Computed values

PBEsol gives perovskite SrTiO3 with 1 Sr replaced by La and 1 Ti by Al in a supercell of 4 formula units (single-domain (110) film at 0 K, biaxial strain of +2%, lowest-energy atomic arrangement found, space group P1, pseudocubic basis with a ≤ b, constant-strain values) (remark: the same calculation in r2SCAN+rVV10 missed its lab check; functionals disagree on how polar it is; for one orientation of the dopants; seems to include a switch that may be irreversible; the cell is polar, so this may be a frozen ferroelectric's response; r2SCAN+rVV10 missed a lab check of how strain shifts anatase's soft mode; omits the quantum motion that keeps real SrTiO3 non-polar) an electric-field-induced polarisation at 1 MV/cm along the softer of the two film-normal directions of 17.44 μC/cm2 and an out-of-plane W_st at 1 MV/cm (softer field polarity) of 4.52 J/cm³.
r²SCAN+rVV10 with PBEsol's Born charges and ε∞ predicts that rock-salt-structured MgO with Mg-site Be substitution (2 in 16 f.u.) (one quasi-random cell, (111) film clamped to the lattice of NbN, space group P1, pseudocubic axes a ≤ b ≤ c, single domain at 0 K and fixed strain) (remark: not checked against measurements; r2SCAN+rVV10 missed a lab check of how strain shifts anatase's soft mode; r2SCAN+rVV10 misses the rise in permittivity seen in real (Be,Mg)O films) has an electric-field-induced polarisation at 1 MV/cm along the softer of the two film-normal directions of 0.99 μC/cm2 and an out-of-plane W_st at 1 MV/cm (softer field polarity) of 0.50 J/cm³.
PBEsol predicts that Al-doped rutile TiO2 with 2 Al replacing Ti and 1 O vacancy per 16 formula units (epitaxial (101) film at +1% biaxial strain, lowest in energy of the configurations tested, P1, referred to ideal rutile axes, mechanically clamped monodomain at 0 K) (remark: the same calculation in r2SCAN+rVV10 missed its lab check; the rutile cell can't hold a distortion that may lower it; for one orientation of the dopants; seems to include a switch that may be irreversible; the cell is polar, so this may be a frozen ferroelectric's response; r2SCAN+rVV10 missed a lab check of how strain shifts anatase's soft mode; undoped rutile TiO2 comes out much too soft) has an electric-field-induced polarisation at 1 MV/cm along the softer of the two film-normal directions of 33.58 μC/cm2 and an out-of-plane W_st at 1 MV/cm (softer field polarity) of 4.40 J/cm³.
PBEsol gives Al-doped rutile TiO2 with 2 Al replacing Ti and 1 O vacancy per 8 formula units (epitaxial (101) film at -1% biaxial strain, lowest in energy of the configurations tested, P1, referred to ideal rutile axes, mechanically clamped monodomain at 0 K) (remark: the same calculation in r2SCAN+rVV10 missed its lab check; r2SCAN+rVV10 missed a lab check of how strain shifts anatase's soft mode; undoped rutile TiO2 comes out much too soft) an electric-field-induced polarisation at 1 MV/cm along the softer of the two film-normal directions of 5.83 μC/cm2 and an out-of-plane W_st at 1 MV/cm (softer field polarity) of 2.91 J/cm³.